Simulation summary

## Ta₂CoPt₂CuAl₂ [P4̄m2]
MACE-MPA-0 (machine-learned potential) results
V/N: 14.8 Å3/atom

## Mg₅Sn₃ [P4/mmm]
HSEsol results
V/N: 23.1 Å3/atom

## In₄Al₂P₅As [P3m1]
GFN1-xTB (tight binding) results
V/N: 24.7 Å3/atom

## In₂AsBi [I4̄2d]
r2SCAN results
V/N: 33.1 Å3/atom